compound & space group & functional & ħω_p (intraband, unscreened) [eV] & smallest principal Drude plasma energy ħω_p [eV] & first (lowest) plasmon energy [eV] & solar energy absorption of an opaque layer [%] & daylight transmission at 10 nm thickness [%] & energy width ΔE of the hyperbolic window [eV] \\
\hline
Cu2SbSe3 & C2/m & r2SCAN+rVV10 & 2.09 & 1.47 & 17.44 & 63 & 39 & 0.05 \\